Calculated properties

* HfO2 (space group Pca21), F on O's site next to N on O's site, charge +1, spin 1/2, on the O site with 3 Hf at a mean 2.10 Å and the O site with 3 Hf at a mean 2.10 Å, about C1 symmetry, nucleus: Hf with 6 O at 2.03 to 2.28 Å and 1 N at 2.20 Å, 2.2 Å from the atom with the most spin: PBEsol on HSE06 geometries (remark: the electron may be partly the host's own) spin density integrated over the atom's Voronoi cell -0.004 electrons
* single-silanol-terminated (101) surface of α-cristobalite SiO2 with a hydroxyl density of 4.9 nm⁻², etch step (*O)3SiF + HF(g) + H2O(g) → (*O)2SiF2 + *OH + H2O(g) (HF breaking the Si-O back bond, with H2O as the proton's relay; biaxially strained by -4%), supercell cross-section 1.50 nm²: r2SCAN+rVV10 equilibrium length of the product's new Si-F bond 1.59 Å, equilibrium length of the product's new O-H bond 0.97 Å
* elementary step HCOOH* → HCOO* + H* on CH3-covered Ru(0001) with 5.9 preadsorbed CH3 per nm², cell cross-section 1.02 nm^2: harmonic transition-state theory on r2SCAN+rVV10//rev-vdW-DF2 (remark: the same calculation in rev-vdW-DF2 missed its lab check on clean surfaces' barriers; any barrier to entering the layer is left out) common logarithm of the reaction probability per surface collision from the gas phase at 300 °C, layer blocking not included 0.0